DFT results

- bare Cu(111) versus amorphous SiO2 with 4.1 Si-CH3 per nm², initial uptake of (cyclopentadienyl)tris(dimethylamido)hafnium with no inhibitor, partial pressure of the precursor: 10 Pa: transition-state theory on r2SCAN+rVV10 (no better than guessing on published processes) (remark: this method missed its lab check on sticking probabilities; first steps on ideal surfaces, not a film's selectivity; one patch of a glass that a learned potential made; the limits are for a further step that takes 1 s or no time; the slab may have a lower form; this approach missed its lab check on selectivity; uptake on Cu(111) may be too high) lower limit of log10 of the uptake rate on Cu(111) over that on methylated SiO2 (150 °C) 12.7, lower limit of log10 of the uptake rate on Cu(111) over that on methylated SiO2 (250 °C) 11.4, lower limit of log10 of the uptake rate on Cu(111) over that on methylated SiO2 (350 °C) 10.0, upper limit of log10 of the uptake rate on Cu(111) over that on methylated SiO2 (150 °C) 16.8, upper limit of log10 of the uptake rate on Cu(111) over that on methylated SiO2 (250 °C) 17.2, upper limit of log10 of the uptake rate on Cu(111) over that on methylated SiO2 (350 °C) 17.0